DFT results

DFT-r2SCAN gives a (10-10) slab of rhenium boride ReB3 (P63/mmc) an electron work function of 5.11 eV.
DFT-r2SCAN gives a (108) slab of TiNb2Cu intermetallic (P4/nmm) an electron work function of 4.39 eV.
DFT-r2SCAN gives a (110) slab of Fe2CoIr intermetallic (Fm-3m) an electron work function of 4.97 eV.
r2SCAN+rVV10 gives a (0001) slab of Sc4Se3S2 (R-3m) an electron work function of 5.39 eV.
DFT-r2SCAN predicts that the (110) surface of Fe2Pd (I4/mmm) has an electron work function of 4.51 eV.
DFT-r2SCAN gives a (100) slab of thallium telluride TlTe (Fm-3m) an electron work function of 5.10 eV.
DFT-PBEsol predicts that a (10-10) slab of In2Ti4CN (P-3m1) has an electron work function of 4.01 eV.
DFT-r2SCAN gives the (0001) surface of Sc4Hf3Ge2N10 (P-3m1) an electron work function of 4.79 eV.